1. (11-20) ordered Sn0.5Ge1.5C surface (No. 156), 3.6 Å thick layer: DFT (r2SCAN) ionisation energy 4.9 eV
2. AgBa3Cu2In3Mg6 (No. 42): PET-OMAD-S (machine-learned potential) (remark: doubtful: it relaxed to a cell whose proportions differ from the given one's by over 8%) volume 27 Å³ per atom
3. (11-20) CHf6N2 surface (No. 162), 5.6 Å thick layer: rev-vdW-DF2 E_vac − EF 3.5 eV
4. (010) C6Ti5Zr surface (No. 12), 4.6 Å thick layer: HISS E_vac − EF 4.2 eV
5. (001) Ge6Ir4La surface (No. 121), 4.5 Å thick layer: hybrid DFT (HSE06) density of states within about 0.2 eV of the Fermi energy 0.385 states/eV per atom
6. (010) ClCsHORb surface (No. 8), 12.9 Å thick layer: r²SCAN+D4 E_surf 0.4 J/m^2
7. Au2BaMg, (11-20) thin film, slab thickness of about 14 Å, surface indexed in the ordered cell: hybrid DFT (HSE06) E_vac − EF 3.1 eV
8. GaNiSn (No. 216), neutral Sn interstitial (Sn_i), 24-atom cell, chemical potentials of the pure elements: DFT (LDA) (remark: doubtful: it includes the strain energy of another functional's geometry) defect formation enthalpy ΔHf 2.3 eV